DFT results

Within r2SCAN, orthorhombic Mg1 Ni2 Y6 (Immm, #71) is found to have a √⟨v_F²⟩ of 1.49 10⁵ m/s, a plasma frequency for light polarized along a of 1.66 eV, an ωp,b of 1.54 eV and an ωp (E ∥ c) of 1.53 eV.